DFT results

La2Ag3Sn6 in I4mm | DFT (PBEsol) | computed E_gap 0.00 eV
CdS in P42/mnm | DFT (PBEsol) | computed E_gap 1.18 eV; vs lab value: CdS (hexagonal, P63mc): band gap 2.42 eV
Ba₃W₂N₆ in I4/mmm, No. 139 | HSE06 hybrid DFT | computed E_gap 0.00 eV
Y2IrPd3 in R-3m, at 8 GPa | BEEF-vdW | computed E_gap 0.00 eV
Na₂LaYS₄ in P2/m, No. 10 | HSE06 hybrid DFT | computed E_gap 3.33 eV
WCo₄Ga₃ in P4/mmm, No. 123 | WC | computed E_gap 0.00 eV
Ge₂Si₃C₇ in Amm2, No. 38, P = 3 GPa | rev-vdW-DF2 | computed E_gap 0.00 eV
Si₃O₄ in Pbam, No. 55 | DFT-LDA | computed E_gap 0.00 eV
LiAg₂SbSe₄ in P4̄2m, No. 111 | DD-r²SCANH | computed E_gap 2.11 eV
Sn2Cd3Se2Te3 in Imm2, on the lattice of Sn2Ge3Se2Te3 | HSEsol | computed E_gap 0.00 eV
C4H10O in P1, at 6 GPa | r²SCAN+D3(BJ) | computed E_gap 7.02 eV
MgAl2O4 spinel in Fd-3m, -1.5% biaxial strain in the (110) plane, other dimensions held | r²SCANh | computed E_gap 7.35 eV